DFT results

Q: What does optB86b-vdW give for a 180°-twisted PtSe2 bilayer with AbC AcB stacking (stacking sequence read from the bottom up, capital letters denote anions) (remark: not checked against measurements)?
A: The E_v vs. top-surface vacuum level is -5.198 eV and the CB edge position vs. top vacuum level is -4.675 eV.

Q: What does DD-RSH-CAM give for Si on Se's site in gamma-InSe [R3m] (on the 3a site with 3 In neighbours at a mean 2.65 Å)?
A: The zero-phonon line for electron capture in charge state 0 is 0.74 eV, the relaxation energy for electron capture in charge state 0 is 0.19 eV, the avg. phonon energy (e⁻ capture at q = 0) is 17 meV, the Huang–Rhys factor (lower bound) for electron capture in the 0 charge state is 11.2, the configuration-coordinate crossing-point barrier for electron capture by the 0 charge state is 0.41 eV and the vertical emission energy for radiative electron capture by the 0 state is 0.55 eV.

Task: estimate the r²SCAN on r²SCAN+rVV10 geometries result for one Cl2 molecule in amorphous silicon oxyfluoride (SiOF) whose F atomic fraction is 7% (represented by Si36F8O68) (at the migration bottleneck of one model cell, inside a ring containing 12 Si and 12 O, centre 2.47 Å from the nearest atom of the guest-free glass, minimum guest–host distance 2.77 Å (Cl–F)) (remark: not checked against measurements; the glass is a bond-switching model).
Answer: E_a for permeation (highest transition state on the easiest route through the glass vs. the free gas) 0.81 eV and migration barrier from the lowest-energy site to the highest saddle point on the most favorable path through the glass 1.01 eV

Q: What does LAK on r²SCAN geometries give for an O atom (bonded to 2 In and 1 Ga; to 3 In and 1 Ga without the defect; 3.20 Å from the defect) at an O vacancy (charge +2; the missing O was bonded to 3 In and 1 Ga; nearest metals Ga at 2.1 Å, In at 2.4 Å, In at 2.6 Å, Ga at 3.2 Å and In at 3.3 Å) in amorphous InGaO_x (In/Ga = 2/1) (remark: such values missed their lab check; a learned potential made the glass)?
A: The ¹⁷O quadrupole coupling C_Q (eQV_zz/h) is 5.10 MHz.

Q: What does DFT-HSE06 give for tetragonal YAu2 [#139] (remark: not checked against measurements)?
A: The ballistic conductance per unit area across the (001) plane is 0.453 ×10¹⁵ S/m², the ballistic conductance per unit area across the (100) plane is 0.422 ×10¹⁵ S/m², the ballistic conductance per unit area across the (110) plane is 0.441 ×10¹⁵ S/m², the ballistic conductance per unit area across the (101) plane is 0.440 ×10¹⁵ S/m², the ballistic conductance per unit area across the (111) plane is 0.446 ×10¹⁵ S/m² and the orientation-averaged ballistic conductance per unit area is 0.451 ×10¹⁵ S/m².

Task: estimate the r²SCAN on r²SCAN+rVV10 geometries result for a surface W atom (bonded to 10 W, and to O and C of the adsorbate; 0.1 Å above the adsorbate-free surface's top heavy atom; one of 2 alike) beside reacted Mo(CO)6 (split into C5MoO5 (on W) and CO (on W)) on bare W(110) (coverage 0.88 per nm²) (remark: other products may be lower).
Answer: ground-state Bader charge of W 0.47 e and Bader charge of W with the core hole (hole charge included) -0.10 e

Q: What does r²SCAN+rVV10 give for tetragonal (P42/nmc) ZrO2 with Ba on 6.25% of the cation sites and compensating vacancies on 3.12% of the O sites (clamped to the polar phase's (111) plane at +2% biaxial strain, in its own lowest orientation, one quasi-random Zr30Ba2O62 cell) (remark: this method missed its lab check; the tetragonal cell is distorted, and is tetragonal only on average)?
A: The direction-averaged clamped-strain static permittivity is 51.1, the static permittivity normal to the film at fixed strain, with its fourfold axis at about 55° to the film's normal is 28.9, the lowest principal static dielectric constant at constant strain is 25.2, the ε_2^S (static, ε_1^S ≤ ε_2^S ≤ ε_3^S, principal values) is 35.9 and the largest principal static relative permittivity ε^S is 92.2.

Q: What does non-spin-polarized r²SCAN+rVV10//rev-vdW-DF2 in VASP give for the SiF2CH3* → SiFCH3* + F* reaction on NbSi2(10-12) (remark: the same calculation in rev-vdW-DF2 missed its lab check; these minima needn't be the lowest)?
A: The forward activation energy from the local minimum immediately preceding the transition state is 0.083 eV and the reverse activation energy relative to the adjacent product-side local minimum is 0.075 eV.

Q: What does rev-vdW-DF2 give for the splitting of surface-bound BH into adsorbed boron and hydrogen atoms on Ru(10-15) (remark: not checked against measurements)?
A: The reaction energy E_rxn, non-interacting separate adsorbates is -0.26 eV.

Task: estimate the r²SCAN+rVV10 result for one In atom on free-standing pristine graphene (remark: this method missed its lab check; may not be converged).
Answer: binding energy at the most stable site, relative to the free atom (positive = bound) 0.94 eV, energy of the transition state for crossing the sheet, with the free atom as zero 10.96 eV, energy change on moving one In atom from the bulk to its most stable site 1.70 eV and energy at the through-sheet saddle point with respect to bulk indium 13.61 eV

Task: estimate the harmonic transition-state theory on r²SCAN+rVV10//rev-vdW-DF2 result for the dissociation step *TiH(NH2)Cl → *TiHCl + *NH2 on the (100) facet of TiN terminated by both N and Ti (remark: the same calculation in rev-vdW-DF2 missed its lab check on barriers).
Answer: log10 of the forward rate constant in s⁻¹ at 200 °C -3.5, log10 of the forward rate constant in s⁻¹ at 300 °C -0.7, log10 of the forward rate constant in s⁻¹ at 400 °C 1.3 and log10 of the backward rate constant in site⁻¹ s⁻¹ at 300 °C and unit coverages 10.9

Task: estimate the DFT-HSE06 result for Pt on Zr's site in ZrO2 [P42/nmc].
Answer: nearest-neighbour Pt–O distance, charge state +6 1.87 Å, displacement of Pt from the lattice site in charge state +6 0.37 Å, nearest-neighbour Pt–O distance, charge state +5 1.90 Å, displacement of Pt from the lattice site in charge state +5 0.36 Å, nearest-neighbour Pt–O distance, charge state +4 1.91 Å and displacement of Pt from the lattice site in charge state +4 0.36 Å

Q: What does r²SCAN-D4/SMD//B3LYP-D4 give for OH⁻-induced splitting of WO2(OH)-OWO2OH (WO3 model cluster) at its W–O bond under aqueous conditions (2 more waters included explicitly, 1 mol dm⁻³ etchant, proceeds by hydrolysis) (remark: this method missed its lab check; the change with temperature is unreliable; the metal has fewer neighbors than in many solids, so may react far more easily than its film; the metal may hold too few waters; ωB97M-V's barriers on metals are below measured ones; forms with a further bridge, which can be much lower, were left out)?
A: The common logarithm of the transition-state theory (TST) rate per bond per second in 1 molar etchant at 80 °C is 10.1.

Q: What does HSE06-D3(BJ)//r²SCAN+rVV10 give for the etch step (*Ge)2(*GeH)SiH + H2O(g) → (*Ge)(*GeH)SiH(OH) + *GeH (H2O breaking the Si-Ge back bond) on dimerized Si0.5Ge0.5(100)-(2×1) with all dimer atoms singly capped by hydrogen (Si site with initial bond lengths Si-H 1.49 Å and Si-Ge 2.38, 2.39, 2.45 Å, breaking the 2.39 Å bond, 1.22 nm² cell) (remark: r2SCAN+rVV10 missed its lab check on barriers; one random arrangement of the alloy)?
A: The intrinsic activation barrier (referenced to the adsorbed reactants) is 1.46 eV, the saddle-point energy relative to the separated-reactant asymptote is 1.24 eV, the energy barrier for the reverse reaction is 1.16 eV and the overall barrier height (largest energy of any state relative to any preceding state) is 1.46 eV.

Q: What does r²SCAN on r²SCAN+rVV10 geometries give for a surface F atom (bonded to Al of the adsorbate; 0.7 Å below the adsorbate-free surface's top heavy atom) beside reacted AlCl3 (split into AlCl2F (with F from the slab, on F) and Cl (on Si)) on Si(100)-(2×1) with two F atoms per dimer, one at each end (θ = 0.85 nm⁻²) (remark: other products may be lower)?
A: The ground-state Bader charge of F is -0.87 e and the Bader charge of F with the core hole (hole charge included) is -0.05 e.

Q: What does HSE06 on r²SCAN geometries give for cubic magnesium monoxide [#225] (under [111] uniaxial tensile stress) (remark: past the first instability in r2SCAN; on a coarse k-mesh that may miss the band edges)?
A: The band-gap energy at the highest point of the r2SCAN stress–strain curve is 0.29 eV.

Q: What does LAK on r²SCAN geometries give for a Ga atom (bonded to 4 O; 3.26 Å from the defect) at interstitial H (charge -1; as a hydroxyl; nearest metals Ga at 2.4 Å, Ga at 2.5 Å, Ga at 2.9 Å, In at 3.1 Å and Ga at 3.3 Å) in amorphous In-Ga-Zn oxide (In:Ga:Zn = 1:4:1) (remark: such values missed their lab check; a learned potential made the glass; metals trap two of the electrons, and in HSE06 such forms are almost never as stable as charge +1)?
A: The C_Q(⁷¹Ga) is -11.4 MHz.

Q: What does DFT-HSE06 give for the O interstitial in zinc-blende aluminium arsenide (remark: a lower state may be missing; this method missed its lab check)?
A: The trap level E_t − E_v (0/−2) is 1.10 eV and the trap depth E_c − E_t (0/−2) is 0.99 eV.

Q: What does PBEsol + harmonic transition-state theory on rescaled r²SCAN geometries and vibrations give for I diffusing interstitially in tetragonal copper dialuminide [#140] (kick-out path with I replacing lattice Al, fastest axis [001], I2 pressure of 1 bar, dilute limit, compound formation neglected) (remark: not checked against measurements; the small cell strains the interstitial, raising its energy; the small cell strains the saddle, raising its energy; the whole cell distorts at a saddle, so it may depend much on the cell's size; one saddle of the network is mostly a move of host atoms, with an assumed prefactor)?
A: The log10 P (permeability in atoms/m/s, T = 100 °C) is -45.5, the log10 P (permeability in atoms/m/s, T = 400 °C) is -17.3 and the log10 P (permeability in atoms/m/s, T = 800 °C) is -4.2.

Task: estimate the PBEsol ΔSCF on r²SCAN+rVV10 geometries result for a C atom (bonded to 2 H and 2 C; one of 2 alike) of intact adsorbed Ru(EtCp)2 on bare Mo(110) (coverage 0.89 per nm²) (remark: its lab check passed, but had no case like this; partly dissociated, with a bond stretched by over 18%).
Answer: C 1s core-level binding energy relative to E_F (calibrated against one experimental peak) 285.46 eV

Task: estimate the r²SCAN+rVV10//rev-vdW-DF2 result for CoCp adsorbed on Co(0001) (remark: the same calculation in rev-vdW-DF2 missed its lab check).
Answer: formation energy w.r.t. Co(s) + CH4(g) + H2(g) 5.82 eV

Q: What does LAK on r²SCAN geometries give for an O atom (bonded to 4 In at 2.08 to 2.24 Å) in amorphous phase of In-Ga-Zn-O with 4:2:3 cation stoichiometry (quenched, defect-free, sample ID 5) (remark: such values missed their lab check; a learned potential made the glass)?
A: The ¹⁷O quadrupole coupling C_Q (eQV_zz/h) is 1.94 MHz.

Task: estimate the rev-vdW-DF2 with HSE06 band edges result for Bi incorporated on the Cu sublattice in cuprite (red copper oxide) (atoms exchanged with reservoirs of the pure elements) (remark: not converged with the cell's size; not checked against measurements).
Answer: ΔH_f (E_F = E_VBM + E_g/2) 1.30 eV and stable charge state q at midgap E_F 1 e

Q: What does PBE0-D3(BJ)//ωB97X-D3(BJ) give for the gas-phase ligand exchange NbF5 + SiH(CH3)3 → NbHF4 + SiF(CH3)3 (remark: not checked against measurements)?
A: The reaction enthalpy ΔH_r (298 K) is 9.5 kJ/mol.